N diffusion along the Σ9 (221)[11̄0] STGB in bcc Mo / DFT (r2SCAN) (remark: this method missed its lab check) / segregation energy from its most stable site in bulk Mo (negative if bound) -2.38 eV